Simulation summary

Ba3SrZr2O8 (space group #38), +3% uniaxial strain along [001] by GGA-PBEsol (remark: doubtful) → CBM effective mass 0.52 mₑ
Cu2InGaO4 (space group #164), +1.2% uniaxial strain along [1-100] by GGA-PBEsol → calculated electronic band gap 0.5 eV
Janus SnSSe (space group #156) by PBE+D3(BJ) → mean atomic volume 24 Å^3/atom
ordered W0.5Mo0.5Pt (space group #6), +3% uniaxial strain along [001] by r²SCAN → mean atomic volume 16 Å^3/atom
SrRuO3 (space group #140), +2.4% uniaxial strain along [110] by DFT-LDA → cell length a 5.524 Å, lattice constant c 7.650 Å, density 6.737 g/cm3, mean nearest-neighbour distance 2.055 Å, min. O–1NN distance 1.912 Å, d_max from O to its first coordination shell 2.007 Å; vs experimental value: unstrained SrRuO3 (orthorhombic perovskite, Pnma): density = 6518 kg/m³
Ga2AlP3 (space group #8) by GGA-PBEsol → density 3.551 g/cm3, mean nearest-neighbour distance 2.355 Å, cell length a 19.95 Å, unit cell dimension b 3.843 Å, lattice constant c 6.326 Å, lattice angle β of the conventional cell 90.01 deg
H12CrN4Cl2I (space group C2/m) by PBE0 → calculated electronic band gap 4.8 eV
YLaAl2O6 (space group #164) by DFT-LDA → CBM effective mass 0.41 mₑ
WSnS4 (space group Imma) by r²SCAN (remark: doubtful: it includes the strain energy of another functional's geometry) → heat of formation -0.5 eV atom⁻¹
MgAg2SiS4 (space group I-4) by GGA-PBEsol → hole eff. mass (directional harmonic avg.) 1.074 mₑ
tausonite (SrTiO3), -1.2% uniaxial strain along [110] by GGA-PBEsol → density 5.184 g/cm3, mean nearest-neighbour distance 2.099 Å, min. Sr–1NN distance 2.722 Å, d_max from Sr to its first coordination shell 2.764 Å, mean strain normal to the load axis 0.301 %; vs experimental value: unstrained SrTiO3 (Pm-3m): density = 5.12 g/cm³ (293 K)
RbKCa2F6 (space group #225), +3% uniaxial strain along [001], other dimensions held by AM05 → calculated electronic band gap 6.4 eV
RbLi4La (space group #191), -3% uniaxial strain along [0001], other dimensions held by GGA-PBEsol (remark: without LO-TO splitting) → ω_max(Γ) 316 cm-1
Ti5S8 (space group #12) by SevenNet-0 (machine-learned potential) → mean atomic volume 18 Å^3/atom
B2 CoAl by AM05 → DOS within ~0.2 eV of E_F 0.410 states/eV per atom, average Fermi velocity 2.949 10⁵ m/s
ScVMnCo (space group #99) by GGA-PBEsol → average Fermi velocity 2.354 10⁵ m/s